PBE+D3 run on Te2GeO6 [P21/c], (010) surface, 10.3 Å film finished: electron affinity = 4.06 eV
PBE+D3(BJ) run on GaAlSbBi, slab cut parallel to the (11-20) plane, with a thickness of about 9 Å, orientation given in the ordered crystal's own axes finished: electron affinity = 3.85 eV
HSE06@PBE run on monoclinic LiBO2(010), 10.9 Å thin film finished: electron affinity = 0.87 eV
DFT-PBE run on In2GaAs2Sb [Imm2], (010) surface, 13.1 Å film finished: electron affinity = 4.12 eV
SCAN run on GaAlP2 [P3m1], (11-20) surface, 7.6 Å film finished: electron affinity = 3.86 eV
DFT (r2SCAN) run on Al3NPAs [P3m1], (11-20) surface, 7.3 Å film finished: electron affinity = 3.79 eV
HSE06@PBE run on BiSbSe2Te, 2D sheet finished: electron affinity = 4.46 eV
rVV10 run on SnGeSi(010) [Cm, monoclinic], 8.3 Å slab, dangling bonds saturated with H finished: electron affinity = 3.60 eV